Computed values

1. ZnAuNiTi (F-43m): r2SCAN L* value 75, CIELAB a* 5, CIELAB b* -4, C* 6
2. Pt2PdTe4 (C2/m): r2SCAN shortest Pt–Te distance 2.70 angstrom, shortest Pd–Te distance 2.79 angstrom